With r²SCAN, we obtain for an O atom (neighbours Ga at 1.87 Å (which has 4 O), In at 2.08 Å (5 O), In at 2.17 Å (4 O), Zn at 2.37 Å (6 O); 3.44 Å from the defect) at an O vacancy (charge +1; the missing O was bonded to 2 In, 1 Ga and 1 Zn; nearest metals In at 1.9 Å, Zn at 2.3 Å, In at 2.8 Å, Ga at 3.3 Å and Ga at 3.4 Å) in a-InGaZnO4 model prepared by cooling at 270 K/ps (remark: not checked against measurements; a learned potential made the glass; it may ionize in a larger cell; this form is never the stable one in HSE06) a ¹⁷O isotropic hfcc of -81.0 MHz, a ¹⁷O hyperfine coupling Axx (smallest-magnitude principal value) of -70.0 MHz, an intermediate-magnitude principal component of the oxygen-17 hyperfine interaction of -70.0 MHz and a principal ¹⁷O hyperfine coupling constant of largest magnitude of -102 MHz.